First-principles data

Cs2OsCl6 (Fm-3m), (110) surface, 10.8 Å film; TASK; computed E_gap: 0.31 eV